Computed values

2H-SiC (initial structure: wurtzite) was studied in PET-OMAD-S (machine-learned potential), where its energy relative to the R3m structure equals 4.24 meV/atom.